Computed values

## La4Co3MnO12 [P-1]
r2SCAN+U results
mean on-site force constant Φii of La: 163 N/m
mean on-site force constant Φii of Co: 295 N/m
mean on-site force constant Φii of Mn: 445 N/m
mean on-site force constant Φii of O: 153 N/m

## VSi2 [#70]
r2SCAN results
mean on-site force constant Φii of V: 267 N/m
mean on-site force constant Φii of Si: 184 N/m

## claudetite (As2O3) [#14]
r2SCAN+rVV10 results
mean on-site force constant Φii of As: 377 N/m
mean on-site force constant Φii of O: 233 N/m

## MnGaNbO6 [P42nm]
r2SCAN+U results
mean on-site force constant Φii of Mn: 431 N/m
mean on-site force constant Φii of Ga: 237 N/m
mean on-site force constant Φii of Nb: 391 N/m
mean on-site force constant Φii of O: 231 N/m